Simulation summary

crystal	symmetry	case	theory	remark	result
Mo1 Ni1 P2	P63/mmc	uniaxial strain ε = +1.2% along [0001]	DFT (LDA)	-	near-Fermi-level density of states (DOS, window half-width ≈ 0.2 eV) 0.289 states/eV per atom; energy relative to the unstrained structure 1.685 meV per atom; uniaxial stress (tension positive) 3.235 GPa
In1 N3 Y2	P-3m1	-	DFT-PBE	doubtful	directionally averaged hole effective mass (harmonic mean) 0.563 m₀
Mg1 O4 Sn3	P4mm	-	rev-vdW-DF2	-	directionally averaged hole effective mass (harmonic mean) 0.938 m₀
As2 Bi1 Cd3 N1	P-6m2	pressure: 1.5 GPa	DFT-PBE	-	volume per atom 26.8 A^3/atom
Co2 Ge8 Ni3 Pd3	Pm	biaxially strained by +1.6% in the (100) plane, cell otherwise fixed	DFT-PBE	-	nearest-neighbor distance averaged over all atoms 2.424 Å; minimum first-shell distance around Co 2.401 Å; maximum distance from Co to its first-shell neighbors 3.021 Å
Co1 Ni1 O4 Zn1	Imma	-	DFT-PBE	-	magnetic moment per atom 0.14 μ_B/atom
C1 Mo1 N1 Nb1	C2	-	DFT-PBEsol	-	lattice constant a 6.363 Å; b 5.054 Å; c-axis length 5.847 Å; density ρ 8.540 g/cm3; nearest-neighbor distance averaged over all atoms 2.172 Å; lattice angle β of the conventional cell 117.3 degrees
Al1 Au1 B7 Ru3	Pm	(001) plane strained biaxially by +1%	DFT-PBEsol	-	maximum distance from B to its first-shell neighbors 2.235 Å
Ca3 Cl2 Cu2 O4	I4/mmm	uniaxial strain ε = -2.4% along [001]	DFT (LDA)	-	near-Fermi-level density of states (DOS, window half-width ≈ 0.4 eV) 0.144 states/eV per atom
In3PAsSb	Imm2	-	DFT-PBE	-	lattice constant a 4.431 Å; b 4.431 Å; c-axis length 18.75 Å; density ρ 5.160 g/cm3; nearest-neighbor distance averaged over all atoms 2.682 Å; minimum first-shell distance around Sb 2.819 Å
hcp cobalt	P63/mmc	(0001) plane strained biaxially by +3.6%	SevenNet-0 (machine-learned potential)	-	softest optical mode frequency at q = 0 (negative if unstable) 132.0 cm^-1
KFeSSe	Cc	+3.6% biaxial strain in the (001) plane, other dimensions held	DFT-PBE	not the ground state	magnetic moment per atom 0.68 μ_B/atom